According to PBEsol on HSE06 geometries, Si on C's site (charge +2; 2.6 Å into the 4H-SiC from the interface; nearest its centre are Si at 0.0 Å, C at 1.9 Å and C at 1.9 Å) in a stack of heterostructure of SiO₂ on 4H-SiC with (112̄0) substrate orientation (remark: atoms' shifts narrowly missed their lab check; one small model of the interface; includes a wider rearrangement of the stack; atoms move off their sites) has an initial-state contribution to the defect-induced C 1s binding-energy shift ΔE_B of an individual atom 1.9 Å from the defect center (algebraically 3rd highest of 3 distinct shifts at that distance) of -0.03 eV, an initial-state C 1s core-electron binding energy shift (ΔCEBE) induced by the defect on one atom lying 1.9 Å from its centre, the 2nd of 3 classes at that radius from highest to lowest value of 0.60 eV, an initial-state C 1s core-electron binding energy shift (ΔCEBE) induced by the defect on one atom lying 1.9 Å from its centre, the highest in value of 3 classes at that radius of 0.85 eV, a defect-induced Si 2p BE shift in the initial-state approximation (one atom, 2.6 Å from the defect center) of 0.62 eV, an initial-state ΔBE(Si 2p) due to the defect (single atom, lower ΔBE of 2 site types 2.9 Å from defect center) of 0.36 eV and a defect-induced initial-state Si 2p binding-energy shift for one atom 2.9 Å from the defect center (higher-valued of 2 site types at that distance) of 0.61 eV.